Simulation summary

## Al vacancy on the Al/Ru-terminated (110) surface of Os2Al3-type Ru2Al3, bulk-truncated surface
PBEsol + transition-state theory with r2SCAN vibrations results
remark: the same calculation in r2SCAN missed its lab check on pure metals' adatoms; its lowest form is Ru vacancy plus Ru on Al's site; this ideal face wouldn't be stable in equilibrium; uses lower magnetic states in which it wasn't relaxed
log10 of the surface-defect hopping diffusivity in cm²/s at 300 °C, transverse to [-110]: -15.6
log10(δD_s / cm³ s⁻¹) at 100 °C across [-110], stoichiometric crystal: -51.8
log10(δD_s / cm³ s⁻¹) at 300 °C across [-110], stoichiometric crystal: -36.7
log10(δD_s / cm³ s⁻¹) at 400 °C across [-110], stoichiometric crystal: -32.5